[r2SCAN-D4/SMD//B3LYP-D4] the aqueous cleavage of the In-As bond of In(OH)2(H2O)-AsH2 (a cluster model of InAs) by HBr, 3 further explicit waters, etchant at 1 mol/L, its parts already together, a path on which the metal first binds the new group (remark: this method missed its lab check; includes the metal's uptake of water; the metal may hold too few waters): G_rel of the product complex (25 °C, reference: infinitely separated reactants) = -13.3 kJ mol⁻¹
[ωB97M-V/SMD//B3LYP-D4] HF-induced splitting of Si(NH₂)₃-NHSi(CH₃)₃ (SiCN model cluster) at its Si–N bond with H₃O⁺ as co-reactant under aqueous conditions, 3 additional explicit water molecules, 1 M preassociated etchant, associative pathway (remark: this method missed its lab check): G_rel of the product complex (25 °C, reference: infinitely separated reactants) = -198.9 kJ mol⁻¹
[ωB97M-V/SMD//B3LYP-D4] the aqueous cleavage of the Hf-O bond of Hf(OH)3-OHf(OH)3 (a cluster model of HfO2) by F⁻, no further explicit waters, etchant at 1 mol/L, a path on which the metal first binds the new group (remark: this method missed its lab check; includes the metal's uptake of water; the metal may hold too few waters; with so few waters the separated reactants lie too high, so the etchant seems too reactive; forms with a further bridge, which can be much lower, were left out): G_rel of the product complex (25 °C, reference: infinitely separated reactants) = -1.0 kJ mol⁻¹
[PBE0-D3(BJ)/SMD//B3LYP-D4] aqueous cleavage of the Si-O bond of Si(CH2NH2)(OH)2-OSiH3 (a cluster model of a low-k film or a silane's monolayer) by water (helped by H3PO4), 1 M etchant, 3 more waters treated explicitly, associative channel (remark: this method missed its lab check): G_rel of the product complex (25 °C, reference: infinitely separated reactants) = -39.0 kJ mol⁻¹
[ωB97M-V/C-PCM//B3LYP-D4] the aqueous cleavage of the Hf-O bond of Hf(OH)3-OTi(OH)3 (a cluster model of doped or mixed HfO2) by HCl, 3 further explicit waters, etchant at 1 mol/L, its parts already together, a path on which the metal first binds the new group (remark: this method missed its lab check; includes the metal's uptake of water; the metal may hold too few waters; forms with a further bridge, which can be much lower, were left out): G_rel of the product complex (25 °C, reference: infinitely separated reactants) = -61.7 kJ mol⁻¹
[PBE0-D3(BJ)/SMD//B3LYP-D4] aqueous cleavage of the Si-Si bond of Si(SiH3)(NH2)(OH)-SiH3 (a cluster model of silicon with nitrogen) by OH⁻, 1 M etchant, 3 more waters treated explicitly, associative channel (remark: this method missed its lab check): G_rel of the product complex (25 °C, reference: infinitely separated reactants) = -92.1 kJ mol⁻¹
[LC-ωPBE-D3(BJ)/SMD//B3LYP-D4] aqueous cleavage of the Si-O bond of Si(C2H5)(OH)2-OSiH3 (a cluster model of a low-k film or a silane's monolayer) by HF with H3O⁺, 3 additional explicit water molecules, 1 M preassociated etchant, associative pathway (remark: this method missed its lab check): G_rel of the product complex (25 °C, reference: infinitely separated reactants) = 17.1 kJ mol⁻¹
[ωB97M-V/C-PCM//B3LYP-D4] aqueous cleavage of the Si-Si bond of SiH(OH)-SiH2 in the ring SiH(OH)(SiH2)3 (a cluster model of amorphous silicon) by HF2⁻, 1 M etchant, 3 more waters treated explicitly, associative channel (remark: this method missed its lab check): G_rel of the product complex (25 °C, reference: infinitely separated reactants) = -147.1 kJ mol⁻¹
[ωB97M-V/SMD//B3LYP-D4] Si(OH)₃-OAs(OH)₂ + HF₂⁻ reaction in water (Si–O cleavage, cluster model of arsenic-doped oxide), 1 M etchant, 3 more waters treated explicitly, associative channel (remark: this method missed its lab check): G_rel of the product complex (25 °C, reference: infinitely separated reactants) = 0.3 kJ mol⁻¹
[ωB97M-V/C-PCM//B3LYP-D4] aqueous-phase splitting by the HF₂⁻ ion of the In–N linkage in the [In(OH)₃–NH₂]⁻ cluster representing InN at high pH, 3 additional explicit water molecules, 1 M etchant, pathway in which the metal first binds the incoming group (remark: this method missed its lab check; continuum solvation is poor at so high a charge; includes the metal's uptake of water; the metal may hold too few waters): G_rel of the product complex (25 °C, reference: infinitely separated reactants) = -62.4 kJ mol⁻¹
[ωB97M-V/SMD//B3LYP-D4] aqueous-phase hydrolysis of the Si-N linkage by H₃O⁺ in the Si(CH₃)₂(NH₂)-NHSiH₃ cluster representing SiCN, 1 M etchant, 3 more waters treated explicitly, associative channel (remark: this method missed its lab check): G_rel of the product complex (25 °C, reference: infinitely separated reactants) = -54.3 kJ mol⁻¹
[r2SCAN-D4/SMD//B3LYP-D4] aqueous Ge-O scission with H₃PO₄ as the etching species (GeCl₃-OGeH₃ cluster for GeO₂), 1 M etchant, 3 more waters treated explicitly, associative channel (remark: this method missed its lab check): G_rel of the product complex (25 °C, reference: infinitely separated reactants) = 24.1 kJ mol⁻¹
[ωB97M-V/C-PCM//B3LYP-D4] cleavage of the Si–N bond of the silicon nitride cluster model Si(NH₂)₃-NHSi(NH₂)₃ by H₃PO₄ in aqueous solution, 1 M etchant, 3 more waters treated explicitly, associative channel (remark: this method missed its lab check): G_rel of the product complex (25 °C, reference: infinitely separated reactants) = -85.4 kJ mol⁻¹
[PBE0-D3(BJ)/SMD//B3LYP-D4] aqueous cleavage of the Ti-N bond of Ti(OH)3-NHTi(OH)3 (a cluster model of the oxidised surface of a nitride of Ti) by HO2⁻ (keeping its O-O bond), 3 additional explicit water molecules, 1 M etchant, pathway in which the metal first binds the incoming group (remark: this method missed its lab check; includes the metal's uptake of water; the metal may hold too few waters; forms with a further bridge, which can be much lower, were left out): G_rel of the product complex (25 °C, reference: infinitely separated reactants) = -134.9 kJ mol⁻¹
[ωB97M-V/C-PCM//B3LYP-D4] Hf–O scission in HfO₂ by NH₂OH(aq) (attacking atom: O, cluster model: Hf(OH)₃-OHf(OH)₃), 3 additional explicit water molecules, 1 M etchant, pathway in which the metal first binds the incoming group (remark: this method missed its lab check; includes the metal's uptake of water; the metal may hold too few waters; forms with a further bridge, which can be much lower, were left out): G_rel of the product complex (25 °C, reference: infinitely separated reactants) = -103.9 kJ mol⁻¹
[LC-ωPBE-D3(BJ)/SMD//B3LYP-D4] aqueous cleavage of the Si-O bond of Si(OH)-O at a corner of the prism Si6O9, on the edge between its two triangles, whose other corners bear H (a cluster model of SiO2) by water (helped by H3PO4), 1 M etchant, 3 more waters treated explicitly, associative channel (remark: this method missed its lab check): G_rel of the product complex (25 °C, reference: infinitely separated reactants) = 38.0 kJ mol⁻¹
[ωB97M-V/SMD//B3LYP-D4] aqueous-phase hydrolysis of the Si-O linkage by H₃O⁺ in the Si(OSiH₃)(OH)₂-OSiH₃ cluster representing SiO₂, 1 M etchant, 3 more waters treated explicitly, associative channel (remark: this method missed its lab check; probably too high, as the hydronium must stay beside the bond): G_rel of the product complex (25 °C, reference: infinitely separated reactants) = 53.7 kJ mol⁻¹
[LC-ωPBE-D3(BJ)/SMD//B3LYP-D4] cleavage of the Si–N bond in the silicon nitride model cluster Si(NHSiH₃)₂F-NHSiH₃ by aqueous HF₂⁻ in the presence of NH₄⁺, 3 additional explicit water molecules, 1 M preassociated etchant, associative pathway (remark: this method missed its lab check): G_rel of the product complex (25 °C, reference: infinitely separated reactants) = -29.8 kJ mol⁻¹
[ωB97M-V/SMD//B3LYP-D4] Si–H bond-breaking reaction of Si(OSiH₃)₃–H, a cluster model for native SiO_x on Si, with H₂F₃⁻(aq), 1 M etchant, 3 more waters treated explicitly, associative channel (remark: this method missed its lab check): G_rel of the product complex (25 °C, reference: infinitely separated reactants) = -82.9 kJ mol⁻¹
[ωB97M-V/SMD//B3LYP-D4] Ge-O cleavage by aqueous acetic acid in a Ge(OH)₃-OGe(OH)₃ cluster representing GeO₂, 1 M etchant, 3 more waters treated explicitly, associative channel (remark: this method missed its lab check): G_rel of the product complex (25 °C, reference: infinitely separated reactants) = 26.4 kJ mol⁻¹
[ωB97M-V/C-PCM//B3LYP-D4] cleavage of the Si–N bond of the silicon nitride cluster model Si(NHSiH₃)₂(NH₂)-NHSiH₃ by HF in aqueous solution, 1 M etchant, 3 more waters treated explicitly, associative channel (remark: this method missed its lab check): G_rel of the product complex (25 °C, reference: infinitely separated reactants) = -68.9 kJ mol⁻¹
[PBE0-D3(BJ)/SMD//B3LYP-D4] Si–N bond cleavage in Si(NH₂)₃-NHSi(CH₃)₃ (a cluster model of SiCN) by F⁻ in aqueous solution, 1 M etchant, 3 more waters treated explicitly, associative channel (remark: this method missed its lab check): G_rel of the product complex (25 °C, reference: infinitely separated reactants) = 16.4 kJ mol⁻¹
[ωB97M-V/SMD//B3LYP-D4] Si–N bond cleavage in Si(NH₂)₃-N(CH₃)SiH₃ (a cluster model of SiCN) by F⁻ in aqueous solution, 1 M etchant, 3 more waters treated explicitly, associative channel (remark: this method missed its lab check): G_rel of the product complex (25 °C, reference: infinitely separated reactants) = 8.9 kJ mol⁻¹
[LC-ωPBE-D3(BJ)/SMD//B3LYP-D4] the aqueous cleavage of the Ga-N bond of Ga(OH)2(H2O)-NHGa(OH)2(H2O) (a cluster model of GaN) by HF2⁻, 3 further explicit waters, etchant at 1 mol/L, a path on which the metal first binds the new group (remark: this method missed its lab check; includes the metal's uptake of water; the metal may hold too few waters; forms with a further bridge, which can be much lower, were left out): G_rel of the product complex (25 °C, reference: infinitely separated reactants) = -25.2 kJ mol⁻¹
[ωB97M-V/C-PCM//B3LYP-D4] aqueous cleavage of the Si-Si bond of Si(SiH3)(PH2)(OH)-SiH3 (a cluster model of silicon with phosphorus) by F⁻, 1 M etchant, 3 more waters treated explicitly, associative channel (remark: this method missed its lab check): G_rel of the product complex (25 °C, reference: infinitely separated reactants) = -65.3 kJ mol⁻¹
[DLPNO-CCSD(T)/CBS//B3LYP-D4 plus ωB97M-V/SMD solvation] aqueous cleavage of the Al-N bond of Al(OH)2(H2O)-NHAl(OH)2(H2O) (a cluster model of AlN) by H2O2 (keeping its O-O bond), 3 additional explicit water molecules, 1 M etchant, pathway in which the metal first binds the incoming group (remark: this method missed its lab check; includes the metal's uptake of water; the metal may hold too few waters; forms with a further bridge, which can be much lower, were left out): G_rel of the product complex (25 °C, reference: infinitely separated reactants) = -17.2 kJ mol⁻¹
[r2SCAN-D4/SMD//B3LYP-D4] the aqueous cleavage of the Si-O bond of Si(OSiH3)(OH)2-OSiH3 (a cluster model of SiO2) by HF with HCl, 3 further explicit waters, etchant at 1 mol/L, its parts already together, associative path (remark: this method missed its lab check): G_rel of the product complex (25 °C, reference: infinitely separated reactants) = 6.6 kJ mol⁻¹
[ωB97M-V/C-PCM//B3LYP-D4] cleavage of the Si–N bond of the silicon nitride cluster model Si(NH₂)(OH)₂-N(SiH₃)₂ by HF in aqueous solution, 1 M etchant, 3 more waters treated explicitly, associative channel (remark: this method missed its lab check): G_rel of the product complex (25 °C, reference: infinitely separated reactants) = -64.8 kJ mol⁻¹
[r2SCAN-D4/SMD//B3LYP-D4] H₂SO₄-promoted Si–N hydrolysis of the silicon nitride model cluster Si(OH)₃-N(SiH₃)₂ in water, 3 additional explicit water molecules, 1 M preassociated etchant, associative pathway (remark: this method missed its lab check): G_rel of the product complex (25 °C, reference: infinitely separated reactants) = -8.0 kJ mol⁻¹
[LC-ωPBE-D3(BJ)/SMD//B3LYP-D4] Si–H bond-breaking reaction of Si(OSiH₃)₃–H, a cluster model for native SiO_x on Si, with OH⁻(aq), 1 M etchant, 3 more waters treated explicitly, associative channel (remark: this method missed its lab check): G_rel of the product complex (25 °C, reference: infinitely separated reactants) = -102.7 kJ mol⁻¹
[LC-ωPBE-D3(BJ)/SMD//B3LYP-D4] the aqueous cleavage of the V-O bond of VO(OH)2-OVO(OH)2 (a cluster model of V2O5) by HF2⁻, 3 further explicit waters, etchant at 1 mol/L, a path on which the metal first binds the new group (remark: this method missed its lab check; includes the metal's uptake of water; the metal may hold too few waters; forms with a further bridge, which can be much lower, were left out): G_rel of the product complex (25 °C, reference: infinitely separated reactants) = 1.5 kJ mol⁻¹
[r2SCAN-D4/SMD//B3LYP-D4] H₃PO₄-promoted Si–N hydrolysis of the silicon nitride model cluster Si(NH₂)₂F-N(SiH₃)₂ in water, 1 M etchant, 3 more waters treated explicitly, associative channel (remark: this method missed its lab check): G_rel of the product complex (25 °C, reference: infinitely separated reactants) = -90.4 kJ mol⁻¹